Computed values

With TASK on r²SCAN+rVV10 geometries, we obtain for As-doped 2H-MoSe<sub>2</sub> (P63/mmc, 6.25% of Se sites substituted, 2.0×10²¹ cm⁻³) (layered crystal in bulk form, neutral dopant superlattice, r2SCAN+rVV10 cell parameters of the undoped host, SOC excluded) (remark: not checked against measurements) a doped-to-undoped band velocity ratio at the Fermi surface, corrected for supercell band folding of 0.95, a fraction of spectral weight remaining in the unfolded band at the Fermi surface (FS) of 83 %, an arsenic admixture in the band at the Fermi energy of 3.3 % and a host band weight on the substitution site before doping (at the Fermi surface) of 1.5 %. Calculations on heavily germanium-doped GaN (P63mc, 2.78% of the nitrogen replaced, 1.2×10²¹ dopant atoms/cm³) (regularly spaced neutral dopants, constrained to the pristine r2SCAN cell, no SO coupling) with LAK on r²SCAN geometries (remark: not checked against measurements) yield a band velocity relative to the undoped band's (corrected for the array's band folding, valence band, at the level that one hole per dopant would reach) of 0.96, a surviving spectral weight of the unfolded band (VB, at the energy for 1 hole/dopant) of 69 %, a share of the band on Ge (valence band, at the level that one hole per dopant would reach) of 0.4 % and a share of the band on the replaced atom before doping (valence band, at the level that one hole per dopant would reach) of 2.1 %. Calculations on P-doped 2H-MoTe<sub>2</sub> (P63/mmc, 6.25% of Te sites substituted, 1.6×10²¹ cm⁻³) (layered crystal in bulk form, neutral dopant superlattice, r2SCAN+rVV10 cell parameters of the undoped host, SOC excluded) with TASK on r²SCAN+rVV10 geometries (remark: not checked against measurements; its carriers are neither clearly free nor bound) yield a band velocity relative to the undoped band's (corrected for the array's band folding, valence band, at the level that one hole per dopant would reach) of 1.02, a surviving spectral weight of the unfolded band (VB, at the energy for 1 hole/dopant) of 74 %, a share of the band on P (valence band, at the level that one hole per dopant would reach) of 3.1 % and a share of the band on the replaced atom before doping (valence band, at the level that one hole per dopant would reach) of 1.1 %. Calculations on bulk Ge (Fd-3m) containing Bi_Ge defects at a site fraction of 1.56% (6.8×10²⁰ cm⁻³) (regularly spaced neutral dopants, constrained to the pristine r2SCAN cell, no SO coupling, CBM assigned to the L point) with LAK on r²SCAN geometries (remark: not checked against measurements) yield a doped-to-undoped band velocity ratio at the Fermi surface, corrected for supercell band folding of 0.95, a fraction of spectral weight remaining in the unfolded band at the Fermi surface (FS) of 86 %, a bismuth admixture in the band at the Fermi energy of 7.8 % and a host band weight on the substitution site before doping (at the Fermi surface) of 1.6 %. With LAK on r²SCAN geometries, we obtain for Ge (Fd-3m) with B on 1.85% of the Ge sites (8.1×10²⁰ cm⁻³) (periodic array of neutral dopants, at the undoped r2SCAN lattice, no spin-orbit coupling, conduction band edge taken at L) (remark: not checked against measurements) a doped-to-undoped band velocity ratio at the Fermi surface, corrected for supercell band folding of 0.99, a fraction of spectral weight remaining in the unfolded band at the Fermi surface (FS) of 99 %, a boron admixture in the band at the Fermi energy of 1.4 % and a host band weight on the substitution site before doping (at the Fermi surface) of 1.9 %. Calculations on InP (F-43m) with S on 1.56% of the P sites (3.1×10²⁰ cm⁻³) (periodic array of neutral dopants, at the undoped r2SCAN+rVV10 lattice, no spin-orbit coupling) with LAK on r²SCAN geometries (remark: not checked against measurements) yield a doped-to-undoped band velocity ratio at the Fermi surface, corrected for supercell band folding of 1.01, a fraction of spectral weight remaining in the unfolded band at the Fermi surface (FS) of 97 %, a sulfur admixture in the band at the Fermi energy of 3.0 % and a host band weight on the substitution site before doping (at the Fermi surface) of 0.6 %. Calculations on the P6₃mc phase of ZnO with 1.39% of its zinc atoms replaced by magnesium (5.9×10²⁰ cm⁻³) (regularly spaced neutral dopants, constrained to the pristine r2SCAN cell, no SO coupling) with r²SCAN (remark: not checked against measurements) yield a relative conduction band velocity at E<sub>F</sub> assuming one electron per dopant (doped over undoped, with the dopant-array band-folding correction) of 1, an unfolded conduction-band spectral weight at the Fermi level expected for one electron per dopant of 100 %, a Mg character of the conduction band at the Fermi level corresponding to one electron per dopant of 0.2 % and a replaced-atom character of the undoped conduction band at the energy corresponding to a filling of one electron per dopant of 0.6 %. With r²SCAN, we obtain for substitutional Ge_(1−x)P_x (Fd-3m, x = 3.12%, [P] = 1.4×10²¹ cm⁻³) (regularly spaced neutral dopants, constrained to the pristine r2SCAN cell, no SO coupling, CBM assigned to the L point) (remark: not checked against measurements) a doped-to-undoped band velocity ratio at the Fermi surface, corrected for supercell band folding of 0.98, a fraction of spectral weight remaining in the unfolded band at the Fermi surface (FS) of 89 %, a phosphorus admixture in the band at the Fermi energy of 7.7 % and a host band weight on the substitution site before doping (at the Fermi surface) of 3.1 %.